Simulation summary

[PBEsol] Mg3Cd3La8Ge2 in I4/mmm: density of states within about 0.4 eV of the Fermi level = 0.960 states/eV per atom, energy of mixing from Mg3La4Ge and Cd3La4Ge in the P4/mmm structure = 4.159 meV/atom
[r2SCAN+rVV10] K4Ta3NbO12 in Im-3m, neutral O-site vacancy (next to 1 Nb and 1 Ta), 40-atom cell, from the pure elements: formation energy = 6.34 eV